α-cristobalite SiO2(101) with a single-silanol density of 4.9 nm⁻², band of the O-H stretch of hydrogen-bonded OH bonded to Si (the higher in wavenumber of 2 such; one mode per cell) at the reacting site before the step Sn-O-H* + HfCl4 → Sn-O-HfCl3* + HCl (earlier: SnCl4 binds at O-H and loses Cl as HCl, then H2O replaces the grafted group's Cl with OH, releasing HCl (three times)), 1.6 nm² supercell by PBEsol (remark: not checked against measurements) -> surface-normal component of the infrared intensity per cell 320 km/mol